First-principles data

According to HSE06+SOC, the interface of In₀.₁₈₇₅Al₀.₁₈₇₅Ga₀.₆₂₅N with GaN on a (101̄0) GaN substrate has an electron barrier from the first layer into the second of 0.262 eV, a computed first layer's gap of 2.969 eV and a computed second layer's gap of 3.222 eV.